Computed values

According to r2SCAN, an O atom (bonded to 2 Ga and 1 Zn; 3.18 Å from the defect) at interstitial H (charge -1; as H on metal; nearest metals Ga at 1.6 Å, Zn at 2.3 Å, Zn at 2.5 Å, In at 3.1 Å and Ga at 3.1 Å) in amorphous phase of InGaZnO4 (270 K/ps quench) (remark: such values missed their lab check; a learned potential made the glass; usually not the lowest form at this charge) has a quadrupole coupling C_Q of ¹⁷O of 5.38 MHz and a field-gradient asymmetry η of 0.34.